DFT results

crystal & space group & case & functional & remark & result \\
\hline
Cd3PbS4 & Pm & biaxial ε∥ = +2.25%, (001) plane & hybrid DFT (HSE06) & - & lattice parameter a 7.244 angstrom; b-axis length 4.298 angstrom; unit cell dimension c 7.216 angstrom; ρ_calc 4.986 g/cm³; average nearest-neighbor distance ⟨dNN⟩ 2.590 angstrom; shortest S–neighbor distance in the first coordination shell 2.556 angstrom \\
FeYGe & P4/nmm & - & MS0 & doubtful: a missing or small moment may come from starting with too little spin, or none & ΔHf -0.54 eV per atom \\
ZnMgAsO4F & C2/c & - & DFT (r2SCAN) & - & electron effective mass m* 0.37 m₀ \\
HCl & Pnma & P = 1.5 GPa & DFT (LDA) & - & calculated direct gap Eg,dir 5.043 eV \\
Sn2CaSe3 & P-3m1 & - & DFT (LDA) & - & median photon energy of the optical transitions 2.836 eV \\
SnGe & P63/mmc & - & PET-OMAD-S (machine-learned potential) & - & ΔHf 0.15 eV per atom \\
ScPTe & P4/nmm & - & DFT (PBEsol) & - & cell volume per atom 21.4 Å^3/atom \\
SnNa2F6 & P-31m & - & MS-B86bl & - & calculated band-gap energy 5.66 eV \\
Al8Ir & I4/mmm & - & SevenNet-l3i5 (machine-learned potential) & - & ΔHf -0.19 eV per atom \\
Co4Fe3Si & P4/mmm & - & PBEsol+SOC & - & net spin moment 1.72 μ_B/atom \\
HfSiTe & P4/nmm & - & hybrid DFT (HSE06) & - & calculated band-gap energy 0.00 eV \\
K2NiCl4 & I4/mmm & - & DFT (r2SCAN) & - & calculated band-gap energy 1.03 eV \\